We ran rev-vdW-DF2//r2SCAN+rVV10 on initially bare β-Si3N4(10-10), after adsorbing 0.8 HCl per nm² (1.32 nm² cell) (remark: a rebuilt layer, which a real surface needn't reach) and found that its shift of the vacuum level from the unmodified surface, relative to the potential deep in the slab is -0.15 eV.
We ran RPBE//r2SCAN+rVV10 on Si(100)-(2×1) passivated with one H per dimer atom (two per dimer) at an adsorbed HCl coverage of 5.1 per nm² (1.18 nm² supercell) (remark: a rebuilt layer, which a real surface needn't reach; r2SCAN+rVV10 missed its lab check on level shifts) and found that its shift of the vacuum level from the unmodified surface, relative to the potential deep in the slab is 0.55 eV.
We ran HSE06//r2SCAN+rVV10 on initially clean a-HfO₂ after O → 2 F exchange at 7.5 O sites per nm² (1.20 nm² supercell) (remark: a rebuilt layer, which a real surface needn't reach; one patch of a glass that a learned potential made; the slab may be too thin) and found that its shift of the vacuum level from the unmodified surface, relative to the potential deep in the slab is 1.74 eV.
When a rearranged form of amorphous Al2O3 with F, after replacing 0.9 O per nm² by 2 F each (1.11 nm² cell) is calculated with RPBE//r2SCAN+rVV10 (remark: one patch of a glass that a learned potential made), the shift of the vacuum level from the unmodified surface, relative to the potential deep in the slab is -0.02 eV.